Calculated properties

Q: What does r2SCAN+rVV10 give for defect chalcopyrite HgIn2Te4?
A: The r2SCAN-BTE κ_l ∥ a at 300 K is 1.54 W m⁻¹ K⁻¹, the κ_ph(300 K) parallel to b from the Peierls–Boltzmann equation at the r²SCAN level is 1.54 W m⁻¹ K⁻¹, the c-axis lattice thermal conductivity at 300 K from the Boltzmann transport equation with r2SCAN is 1.44 W m⁻¹ K⁻¹, the phonon mean free path at which the normalized cumulative κ_L reaches 0.5 (BTE with r2SCAN, T = 300 K) is 52.2 nm, the r2SCAN-BTE orientationally averaged lattice thermal conductivity at 300 K in the isotopically pure limit is 1.52 W m⁻¹ K⁻¹ and the 4-phonon to total scattering rate ratio for heat-carrying modes (phonon BTE, r2SCAN, 300 K) is 17.4 %.